Computed values

compound, space group, case, measured, functional, remark, result
zinc-blende SiGe, F-43m, "Rh substituting for Si, 1 in 16", "Si0.5Ge0.5 (alloy, amorphous): optical gap = 1.43 eV (film, hydrogenated a-Si,Ge:H, about 50 at.% Ge, magnetron sputtered, Tauc plot)", DFT-PBEsol, "doubtful: the moment doesn't fit the electron count, so bands are partly filled on this k-mesh", calculated widest gap near the Fermi level 0.248 eV; calculated gap between filled and empty levels 0.000 eV
potassium lutetium tungstate, C2/c, "neutral oxygen vacancy (site 3 of 4), calculated in a cell of 48 atoms", -, r2SCAN+D3(BJ)-ATM, -, calculated widest gap near the Fermi level 3.299 eV; calculated gap between filled and empty levels 0.563 eV
double perovskite La2MgGeO6, -, -, -, DD-RSH-CAM, -, calculated widest gap near the Fermi level 7.380 eV; calculated gap between filled and empty levels 7.380 eV
HfCuTlSe3, Cmcm, "cadmium substitutional on thallium, doped with 25% cadmium", -, DFT-HSE06, doubtful, calculated widest gap near the Fermi level 0.338 eV
cesium silver indium chloride, I4/mmm, -, -, DFT-HSE06, -, calculated widest gap near the Fermi level 2.575 eV; calculated gap between filled and empty levels 2.575 eV
In2K3Br5, I4/mmm, "neutral indium on the potassium site (site 1 of 2), calculated in a cell of 30 atoms", -, HSE03, -, calculated widest gap near the Fermi level 2.194 eV; calculated gap between filled and empty levels 2.194 eV
cubic scandium oxide, -, "tungsten substitutional on scandium (site 1 of 2), on 1 of 16 sublattice sites", "undoped Sc2O3 (cubic, Ia-3): band gap = 6.0 eV", DFT-HSE06, -, calculated widest gap near the Fermi level 3.077 eV; calculated gap between filled and empty levels 2.285 eV; net spin moment of the cell 3 μB; largest spin moment on one atom 1.690 μB
rutile nickel fluoride, P42/mnm, "indium substitutional on nickel, on 1 of 8 sublattice sites", undoped NiF2 (P42/mnm): band gap = 9.0 eV, DFT-HSE06, "doubtful: the moment doesn't fit the electron count, so bands are partly filled on this k-mesh", calculated widest gap near the Fermi level 4.627 eV; calculated gap between filled and empty levels 0.000 eV; net spin moment of the cell 1.25 μB; largest spin moment on one atom 1.794 μB